Computed values

Task: estimate the r2SCAN result for a monoclinic As3CsIr2Ru(10-1) slab (space group P2_1/m).
Answer: surface energy 0.17 J/m²

Task: estimate the r2SCAN result for Magnéli phase O17Ti9 (remark: the magnetic order is undecided).
Answer: net magnetic moment μ 0.04 μB per atom

Task: estimate the r2SCAN result for a neutral v_N center in orthorhombic MnN3U2 (space group Immm) (nitrogen-rich environment).
Answer: formation energy E_f 2.49 eV

Q: What does r2SCAN give for HfP2 (space group Pnma)?
A: The net magnetic moment μ is 0.00 μB per atom.

Measurements on Cu5Si (cubic, P4332) find a density of 7.9 g/cm³.
Q: What does r2SCAN give for Cu5Si (space group P21)?
A: The crystal density is 8.19 g cm⁻³, the ΔE vs. competing phases is -3 meV/atom, the cohesive energy is 4.09 eV atom⁻¹ and the Fermi-level density of states is 0.20 per eV per atom.

Q: What does r²SCANh give for triclinic Be6Cd27Ga2S35 (space group P1)?
A: The atomic volume is 22.8 A^3/atom.

Q: What does RPBE against the same mixture relaxed again give for hexagonal B3C13K2 (space group P6/mmm) (compare: mixture)?
A: The energy above the competing-phase mixture (RPBE) is 29 meV/atom.

Task: estimate the r2SCAN result for orthorhombic Al9Ba2 (space group Cmcm).
Answer: crystal density 3.40 g cm⁻³, ΔE vs. competing phases 26 meV/atom, cohesive energy 3.54 eV atom⁻¹ and Fermi-level density of states 0.30 per eV per atom

Task: estimate the r²SCAN+rVV10 result for cubic Ta3U (space group Fm-3m).
Answer: formation enthalpy 0.19 eV atom⁻¹

Task: estimate the r2SCAN result for hexagonal AlPt2Zr (space group P6_3/mmc).
Answer: formation enthalpy -1.24 eV atom⁻¹

Q: What does r²SCAN+rVV10 give for triclinic AsF10KNaSb (space group P1)?
A: The atomic volume is 15.2 A^3/atom.

Q: What does r²SCAN+rVV10 (on a learned potential's structures, which DFT didn't relax again where its forces were small, with any size correction from that potential's own relaxations) give for monoclinic Te10V7 (space group C2/m) (ion: H, by: interstitial, directions: 1)?
A: The hydrogen interstitial migration energy along the most favorable pathway is 0.02 eV.